Calculated properties

Crystal  Symmetry  Functional  Remark  Mixing energy relative to KNbO3 and RbNbO3 in the P4mm structure [meV/atom]
ordered Rb0.5K0.5NbO3  I4mm  DFT (LDA)  doubtful: it includes the strain energy of another functional's geometry  -12.47